NiNbGe (No. 189) by HSE => electronic density of states near the Fermi level (within about 0.2 eV) 0.447 states/eV per atom
Heusler HfPd2Sn (Fm-3m), +0.8% biaxial strain in the (001) plane by GGA-PBEsol => electronic density of states near the Fermi level (within about 0.2 eV) 0.401 states/eV per atom, average band velocity magnitude at E<sub>F</sub> 5.224 10⁵ m/s, E<sub>strained</sub> − E<sub>unstrained</sub> -0.316 meV per atom, average in-plane stress (tensile positive) -0.289 GPa
NiCo<sub>2</sub>Ru<sub>2</sub> (No. 10) by HSE => electronic density of states near the Fermi level (within about 0.2 eV) 0.413 states/eV per atom, spin polarization ratio near the Fermi energy 0.05 %, maximum atom-resolved spin moment 2.314 Bohr magnetons
WC-type ruthenium monoboride, (10-10)-plane biaxial strain: +2%, cell clamped out of plane by SG4 => electronic density of states near the Fermi level (within about 0.2 eV) 0.278 states/eV per atom, average band velocity magnitude at E<sub>F</sub> 6.493 10⁵ m/s, E<sub>strained</sub> − E<sub>unstrained</sub> 19.66 meV per atom, average in-plane stress (tensile positive) 15.35 GPa